{"formula": "gaseous B(CH2Ph)Cl2", "case": "name: (benzyl)dichloroborane", "xc": "binary-encounter-Bethe (BEB) theory on Hartree-Fock orbitals with an ωB97M-V threshold", "remark": "not checked against measurements", "peak total electron-impact ionisation cross-section [Å²]": 22.2, "electron energy at the peak of the ionisation cross section [eV]": 74}
{"formula": "magnesium monoxide (MgO)", "case": "interstitial H atom next to an interstitial H atom (H_i–H_i), charge -1, spin 1/2, about D2h symmetry, nucleus: Mg with 6 O at 2.05 to 2.12 Å, 3.88 Å from the atom with the most spin, mean of 4 alike", "xc": "r2SCAN on HSE06 geometries", "remark": "this charge is never the stable one; the isotropic part lacks core polarization", "²⁵Mg isotropic hyperfine coupling constant [MHz]": -0.54, "dipolar hyperfine constant b(²⁵Mg) with A∥ = a + 2b [MHz]": -0.10}
{"formula": "nickel monoaluminide (NiAl)", "sg": "Pm-3m", "case": "free-standing (100) slab, 0.72 nm thick,, 5 atomic layers thick, Al-terminated top and bottom, top side covered with 6.1 ordered H adatoms per nm²", "xc": "RPBE on rescaled r2SCAN geometries", "remark": "this method missed its lab check on elements' work functions", "(Φ_top + Φ_bottom)/2 [eV]": 4.36}
{"formula": "fluorinated (10-10) facet of wurtzite-phase ZnO carrying 11.9 F per square nanometre", "case": "reaction Zn* + 2 F* + H2(g) → Zn vacancy + ZnHF(g) + HF(g) at a top Zn atom (originally bonded to 4 F and 1 O), 1.34 nm² surface cell", "xc": "RPBE//r2SCAN+rVV10", "remark": "r2SCAN+rVV10 missed its lab check on which materials etch; the surface is metastable, as it has a lower form", "energy change of the overall reaction per etched atom [eV]": 1.58}
{"formula": "H2O⁺ + BCl3 + 2e⁻ fragmentation channel of gas-phase BCl3(OH2) under electron impact", "xc": "r2SCAN-D4//ωB97X-D3(BJ)", "remark": "not checked against measurements", "thermodynamic energy threshold E_thr at 0 K [eV]": 12.57}
{"formula": "pristine molybdenum (110) substrate", "case": "Cl atom (in Cl2Ti; bonded to Ti, and to Mo of the surface; one of 2 alike) of reacted TiCl4 (split into Cl2Ti (on Mo) and 2 × Cl (on Mo)), areal coverage of 0.89 per square nanometer", "xc": "RPBE ΔSCF on r2SCAN+rVV10 geometries", "remark": "not checked against measurements; other products may be lower", "Cl 2p3/2 binding energy plus the adsorbate-free surface's work function minus the 2p3/2 binding energy of Cl bonded to Ti in gaseous TiCl4 [eV]": -2.47}
{"formula": "HfO2 in the monoclinic P21/c phase with cation-site fractions of 6.25% Y and 3.12% Ti and a compensating O-site vacancy fraction of 1.56%", "case": "relaxed lattice parameters and positions (zero stress), one Hf29Y2TiO63 SQS, no configurational averaging", "xc": "r2SCAN+rVV10", "CN_eff(O)": 3.4, "average length of bonds to O [Å]": 2.124}
{"formula": "free pair of neutral copper and rhenium atoms", "case": "pair energy minus the sum of the isolated-atom energies, lowest state found", "xc": "scalar-relativistic r2SCAN", "remark": "not checked against measurements; lacks spin-orbit coupling, which matters here", "E_int at R = 1 Å [eV]": 149.0, "E_int at R = 1.1 Å [eV]": 91.19, "E_int at R = 1.2 Å [eV]": 56.38, "E_int at R = 1.3 Å [eV]": 34.94, "E_int at R = 1.4 Å [eV]": 21.70, "E_int at R = 1.5 Å [eV]": 13.34}
{"formula": "oxygen vacancy in amorphous indium–gallium–zinc oxide (In:Ga:Zn atomic ratio 1:2:1)", "case": "171-atom model no. 4", "xc": "DD-PBE0", "remark": "a learned potential made the glass; not checked against measurements", "energy separation E_C − E_T for the +2/0 transition between the lowest-energy sites of the two charge states [eV]": 0.10}
{"formula": "surface reaction CH2C(O)O_ads → CHC(O)O_ads + H_ads on single-crystal Ru(10-11)", "xc": "RPBE//rev-vdW-DF2", "remark": "not checked against measurements", "reaction energy with each species adsorbed separately [eV]": -0.09}
{"formula": "zinc-blende BP", "sg": "F-43m", "case": "Sb on P's site, neutral, 1e20 defects/cm³", "xc": "r2SCAN + T-matrix and Boltzmann transport", "remark": "this method missed its lab check", "mean phonon-defect scattering rate τ⁻¹ at a frequency of 1.5 THz [ns⁻¹]": 0.36, "mean phonon-defect scattering rate τ⁻¹ at a frequency of 2 THz [ns⁻¹]": 1.4, "mean phonon-defect scattering rate τ⁻¹ at a frequency of 3 THz [ns⁻¹]": 14, "mean phonon-defect scattering rate τ⁻¹ at a frequency of 4 THz [ns⁻¹]": 200, "mean phonon-defect scattering rate τ⁻¹ at a frequency of 6 THz [ns⁻¹]": 120, "mean phonon-defect scattering rate τ⁻¹ at a frequency of 8 THz [ns⁻¹]": 82}
{"formula": "H-terminated Si(110) (one H per top-layer Si atom)", "case": "reaction PH2(tBu) → PH(tBu)* + H* (opening one of the surface's Si-Si bonds; PH2(tBu) = (tert-butyl)phosphine), 1.25 nm² surface unit cell, gas-phase pressure of 10 Pa", "xc": "transition-state theory on ωB97M-V//r2SCAN+rVV10", "remark": "r2SCAN+rVV10 missed its lab check on sticking probabilities; the product can fall back, so it assumes a further step that takes 1 s", "log10 of the net rate per site in s⁻¹ at 150 °C, for this reaction in the absence of competing ones": -18.4, "log10 of the net rate per site in s⁻¹ at 250 °C, for this reaction in the absence of competing ones": -15.0, "log10 of the net rate per site in s⁻¹ at 350 °C, for this reaction in the absence of competing ones": -13.5, "log10 of the net rate per site in s⁻¹ at 450 °C, for this reaction in the absence of competing ones": -13.4}
{"formula": "amorphous In-Ga-Zn oxide (In:Ga:Zn = 2:1:3)", "case": "In atom (neighbours O at 2.12, 2.17, 2.18, 2.19, 2.31, 2.31 and 2.52 Å; nearest metal Zn at 2.94 Å), defect-free, quenched sample 1", "xc": "r2SCAN ΔSCF", "remark": "not checked against measurements; a learned potential made the glass", "In 3d binding energy relative to the average for indium in the defect-free film [eV]": -0.23}
{"formula": "GaAs(110) (clean surface)", "case": "C atom (bonded to H, N and C; one of 2 alike) of intact adsorbed pyridine, areal coverage of 0.74 per square nanometer", "xc": "r2SCAN ΔSCF on r2SCAN+rVV10 geometries", "remark": "not checked against measurements", "initial-state part of the C 1s shift (relative to C bonded to H, N and C in gaseous pyridine) [eV]": 1.76}
{"formula": "reaction Nb(CH3)3Cl2* + H* → Nb(CH3)2Cl2* + CH4* on Si-terminated NbSi2(10-12)", "xc": "harmonic transition-state theory on RPBE//rev-vdW-DF2", "remark": "the surface itself rearranges", "log10 of the reverse rate coefficient in s⁻¹ per surface site at 300 °C, for unit coverages of the reacting species": -10.0}
{"formula": "Cl2 on 4H-polytype SiC(0001) whose top Si atoms each carry one H", "case": "non-dissociative adsorption, θ = 1.02 nm⁻²", "xc": "ωB97M-V//r2SCAN+rVV10", "remark": "not checked against measurements", "energy of adsorption, negative when adsorption is favorable [eV]": -0.13}
{"formula": "amorphous InGaZnO_x (In/Ga/Zn molar ratio 1/1/2)", "case": "Zn atom (bonded to 4 O; 3.56 Å from the defect) at an O vacancy holding one H (charge +1; as H on metal; the missing O was bonded to 1 In, 1 Ga and 2 Zn; nearest metals Zn at 2.0 Å, Zn at 2.0 Å, In at 2.2 Å, Ga at 2.5 Å and Zn at 3.4 Å)", "xc": "LAK on r2SCAN geometries", "remark": "such values missed their lab check; a learned potential made the glass", "QCC C_Q for Zn-67 [MHz]": 13.5}
{"formula": "amorphous Ga-Zn oxide (Ga:Zn = 1:1)", "case": "Ga atom (neighbours O at 1.80, 1.83, 1.91 and 1.96 Å; nearest metal Zn at 2.83 Å; 3.11 Å from the defect) at an O vacancy (charge +1; the missing O was bonded to 1 Ga and 3 Zn; nearest metals Zn at 1.6 Å, Zn at 1.7 Å, Zn at 2.4 Å, Ga at 3.1 Å and Ga at 3.3 Å)", "xc": "r2SCAN", "remark": "not checked against measurements; a learned potential made the glass; this method's Ga and In couplings were 30 to 70% too small in two measured radicals; the isotropic part lacks core polarization; this form is never the stable one in HSE06", "isotropic component of the ⁶⁹Ga hyperfine coupling tensor [MHz]": 49.3, "smallest-magnitude principal value of the ⁶⁹Ga hyperfine tensor [MHz]": 48.5, "principal ⁶⁹Ga HFCC (middle in magnitude) [MHz]": 48.7, "principal ⁶⁹Ga HFCC (largest in magnitude) [MHz]": 50.7}
{"formula": "5-layer stack of BN in Ab Ca Bc Cb Ba stacking", "case": "anion positions in capital letters, lowest atomic plane first", "xc": "rev-vdW-DF2", "remark": "not checked against measurements", "Δz between the facing atomic planes of layers 1 and 2 (bottom layer = 1) [Å]": 3.272, "Δz between the facing atomic planes of layers 2 and 3 (bottom layer = 1) [Å]": 3.258, "Δz between the facing atomic planes of layers 3 and 4 (bottom layer = 1) [Å]": 3.271, "Δz between the facing atomic planes of layers 4 and 5 (bottom layer = 1) [Å]": 3.269}
{"formula": "neutral complex [YF2(OH)(H2O)5] in water", "case": "singlet, square-antiprismatic coordination", "xc": "B3LYP-D4/C-PCM with 12 explicit outer waters", "mean Y–F bond distance [Å]": 2.239, "mean Y–OH bond distance [Å]": 2.283, "mean bond length ⟨Y–O_w⟩ [Å]": 2.486, "number of H-bonds donated by the solute to the outer waters": 9, "number of solute–outer water hydrogen bonds with the solute as acceptor": 8}
{"formula": "an O vacancy near the interface of amorphous HfO2 on monolayer WS2", "case": "2.1 Å into the amorphous HfO2 from interface 1, total charge +1, reaction: H in the O vacancy → the vacancy + H on a nearby anion", "xc": "r2SCAN+rVV10", "remark": "one path at one site in one model; the products have a lower arrangement; only H's modes are counted; not checked against measurements", "zero-point energy of the transition state minus that of the reactant state, with hydrogen [eV]": -0.059, "ΔE_ZPE‡ (forward, D) [eV]": -0.042, "ΔZPE‡_rev (H) [eV]": -0.163, "zero-point contribution to the barrier of the back reaction with deuterium [eV]": -0.115, "zero-point vibrational energy (ZPVE) correction to the energy of reaction, with H [eV]": 0.104, "zero-point energy correction to the reaction energy, with deuterium [eV]": 0.073}
{"formula": "a-InGaZnO4 (cooling rate 270 K/ps)", "case": "12 non-hydroxyl O atoms (those within 4 Å of the defect) at interstitial H (charge -1; as a hydroxyl; nearest metals Zn at 2.6 Å, In at 2.6 Å, In at 2.7 Å, Ga at 3.0 Å and In at 3.4 Å)", "xc": "r2SCAN", "remark": "not checked against measurements; a learned potential made the glass; metals trap two of the electrons, and in HSE06 such forms are almost never as stable as charge +1; without the cell's charged background, about 0.2 eV higher per unit of positive charge", "average defect-induced change in the initial-state O 1s binding energy of the same atoms [eV]": -0.04}
{"formula": "gas-phase reaction Hf(CH3)2Cp2 + Si(OH)(OSiH3)3 → Hf(OSi(OSiH3)3)(CH3)2Cp + CpH", "case": "second reactant: a molecular model of a lone silanol; surface modeled: silica", "xc": "r2SCAN-D4//ωB97X-D3(BJ)", "remark": "not checked against measurements; part of the path wasn't followed, so the barrier may be higher", "ΔH‡ (298 K, singlet path, vs. separated reactants) [kJ mol⁻¹]": 38.8}
{"formula": "La,Ce-codoped polar orthorhombic (Pca2_1) ZrO2 with La on 6.25% and Ce on 3.12% of the cation sites and compensating vacancies on 1.56% of the O sites", "case": "relaxed lattice parameters and positions (zero stress), one Zr29La2CeO63 SQS, no configurational averaging", "xc": "r2SCAN+rVV10", "CN_eff(O)": 3.3, "average length of bonds to O [Å]": 2.154}